DFT results

When the polar Pca2₁ phase of HfO2 with 6.25 cat.% Y and 3.12 cat.% Mo (stress-free, one quasi-random Hf29Y2MoO64 cell) is calculated with r2SCAN+rVV10, the mean Born effective charge on Y atoms is 4.02 e, the mean Born effective charge on Hf atoms is 5.22 e, the mean Born effective charge on Mo atoms is 6.28 e and the mean Born effective charge on O atoms is -2.59 e. We ran HISS on the Bi_Si–S_Si center in diamond cubic Si [Fd-3m, no. 227] (net spin 0 μB at charge +1 and 1 μB at charge 0) (remark: it has rearranged away from the named sites; from an extrapolated curve; such barriers missed their lab check, and real ones can be far lower) and found that its classical electron-capture energy barrier from the crossing of the configuration-coordinate curves, initial charge +1 is 0.03 eV. We ran r²SCAN on an additional Cl atom in a-Ta50Si20N30 (in one cell, at the most stable site, with nearby atoms Ta 2.46, Ta 2.50, Ta 2.51, Ta 2.57 Å away, without zero-point energy) (remark: not checked against measurements; the glass itself settled at a site, which makes this unsure; a learned potential made the glass) and found that its incorporation energy per atom at the most stable site (Cl2 gas reference) is -0.35 eV. When the recoil ejection of H2S from the surface of zinc-blende ZnS(110), with one H2S for each top Zn, a third of them split into SH and H (kick along the outward normal to the group H2S as a whole, which has 1 S-Zn bond to the surface and whose S lies 0.76 Å below the highest atom, 1.22 nm² cell at 0 K, one trajectory after a recoil of 0.8605 eV) is calculated with r2SCAN molecular dynamics, the kinetic energy of H2S along the surface normal at t = 24.99 fs is 0.66 eV, the kinetic energy of H2S along the surface normal at t = 53.59 fs is 0.41 eV, the kinetic energy of H2S along the surface normal at t = 90.99 fs is 0.25 eV, the kinetic energy of H2S along the surface normal at t = 137.19 fs is 0.16 eV and the kinetic energy of H2S along the surface normal at t = 194.39 fs is 0.12 eV. We ran HISS on N_O + F near the interface of amorphous SiO2 on amorphous InGaZnO4 (6.5 Å into the amorphous InGaZnO4 from interface 1) (remark: one site in one model; a metastable level in HSE06; its depth differs with its charge; the same calculation in HSE06 missed its lab check) and found that its defect level (-1/-2) above EV of a-InGaZnO4 is 2.25 eV. When the band of the symmetric Ge-F stretch of F bonded to two Ge (6 modes per cell) on fluorinated rutile GeO2(110), with 5.6 terminal F and 5.6 bridging F per nm² (1.1 nm² cell) is calculated with GGA-PBEsol (remark: not checked against measurements; rough, from few k-points), the sum of the two in-plane components of the infrared intensity per cell is 0.0 km/mol. We ran RPBE//rev-vdW-DF2 on the reaction HI* → H* + I* on Ir(111) precovered with 1.9 hfac per nm² (1.61 nm² cell, hfac: hexafluoroacetylacetonate) (remark: not checked against measurements) and found that its reaction energy at infinite separation of the adsorbed species is -1.36 eV. When atomic H adsorbed on Al-terminated θ-CuAl2(001) precovered with 21.9 H per nm² (1.46 nm² cell) is calculated with rev-vdW-DF2 (remark: the surface itself rearranges), the total net Bader charge summed over the adsorbate atoms is -0.56 e, the ΔWF on adsorption is -0.16 eV and the largest harmonic frequency of the adsorbed species is 1465 cm-1.